SnPb3S4 (space group P4/mmm)
functional: vdW-DF3-opt1
volume: 25 Å^3/atom